{"formula": "rhombohedral TlTmTe2", "sg": "R-3m", "xc": "HSE06", "remark": "4f levels left out", "computed electronic band gap [eV]": 0.96}
{"formula": "monoclinic MgPSeS2", "sg": "C2/m", "xc": "HSE06", "computed electronic band gap [eV]": 3.45}
{"formula": "orthorhombic In5SnBi2", "sg": "Pbam", "xc": "r2SCAN+rVV10", "computed electronic band gap [eV]": 0.00}
{"formula": "tetragonal Cs2Y2Bi2S", "sg": "I4/mmm", "xc": "HSE06", "computed electronic band gap [eV]": 0.00}
{"formula": "trigonal K3AgMn2Br9", "sg": "P-3m1", "xc": "HSE06", "computed electronic band gap [eV]": 0.00}
{"formula": "tetragonal Cs3P7", "sg": "P41", "xc": "HSE06", "computed electronic band gap [eV]": 3.08}
{"formula": "monoclinic K3Bi2MnSe6", "sg": "C2/m", "xc": "HSE06", "computed electronic band gap [eV]": 0.33}
{"formula": "hexagonal potassium hexafluoromanganate(IV)", "sg": "P63mc", "xc": "HSE06", "computed electronic band gap [eV]": 5.73}